SevenNet-l3i5 (machine-learned potential) predicts that molybdenum indium gallium oxide (Mo2InGaO8) (Imm2) has a volume of 12 Å³ per atom.

DFT-PBEsol predicts that Ta2V2WRu (P4mm) has a volume of 15 Å³ per atom.

DFT-r2SCAN gives magnesium copper gallium selenide (Mg2CuGaSe4) (I-42m) ([110] axis strained uniaxially by +2.4%) a volume of 24 Å³ per atom.

DFT-HSE06 gives CuHg2BS4 (I-4) a volume of 19 Å³ per atom.

DFT-HSE06 gives barium calcium platinum oxide (BaCaPt2O6) (Amm2) a volume of 12 Å³ per atom.

r2SCAN+D3(BJ) gives Nb2CSeTe (Cm) a volume of 18 Å³ per atom.

PET-OMat-S (machine-learned potential) gives KScO2 (R3m) a volume of 14 Å³ per atom.

DFT-PBEsol predicts that lutetium carbide (LuC8) (P6/mmm) has a volume of 10 Å³ per atom.